{"compound": "loss of one H atom from adsorbed Ru(CH2CHCH2)2 to the Ru(0001) surface, leaving Ru(CH2CHCH2)(CH2CHCH)* and H*", "method": "r2SCAN+rVV10//rev-vdW-DF2", "remark": "this method puts whole depositions too far uphill", "reaction energy relative to isolated adsorbed species, without coadsorbate interactions [eV]": -0.58}
{"compound": "AlO* dissociation to Al* and O* on the Mo(321) surface", "method": "r2SCAN+rVV10//rev-vdW-DF2", "remark": "this method puts whole depositions too far uphill", "reaction energy relative to isolated adsorbed species, without coadsorbate interactions [eV]": 0.14}